With r²SCAN, we obtain for rhombohedral Li6SbBi (space group R-3m) (+0.5% (0001) biaxial strain) an average electron effective mass of 0.35 m₀.